{"compound": "H-terminated Si0.5Ge0.5(100)-(2×1), one H per dimer atom, with Cl replacing H at 4.9 nm⁻²", "system": "recoil ejection of GeCl from the surface, kick along the outward normal to the group GeCl as a whole, which has 2 Ge-Si and 1 Ge-Ge bonds to the surface and whose Ge lies 2.10 Å below the highest atom, 1.22 nm² cell at 0 K, one trajectory after a recoil of 7.221 eV", "method": "r2SCAN molecular dynamics", "maximum slab-atom displacement d_max as the GeCl clears the surface [angstrom]": 1.17}